[transition-state theory on HSE06-D3(BJ)//r2SCAN+rVV10] Ge(100)-(2×1), with one H on each dimer atom, GeH4 adsorbed, 1.28 nm² cell (remark: not checked against measurements): log10 k_des (k_des in s⁻¹) for desorption of the intact molecule at 150 °C = 11.5, log10 k_des (k_des in s⁻¹) for desorption of the intact molecule at 250 °C = 12.0, log10 k_des (k_des in s⁻¹) for desorption of the intact molecule at 350 °C = 12.3, log10 k_des (k_des in s⁻¹) for desorption of the intact molecule at 450 °C = 12.5
[transition-state theory on HSE06-D3(BJ)//r2SCAN+rVV10] N-MoOF3* on amorphous Si3N4 (4.3 NH2 nm⁻², 4.3 NH nm⁻²) formed from MoOF4 and N-H* by HF elimination, H2 adsorbed, surface cell area 1.16 nm² (remark: not checked against measurements; one patch of a glass that a learned potential made; the slab has a lower form): log10 k_des (k_des in s⁻¹) for desorption of the intact molecule at 150 °C = 12.8, log10 k_des (k_des in s⁻¹) for desorption of the intact molecule at 250 °C = 12.8, log10 k_des (k_des in s⁻¹) for desorption of the intact molecule at 350 °C = 12.9, log10 k_des (k_des in s⁻¹) for desorption of the intact molecule at 450 °C = 12.8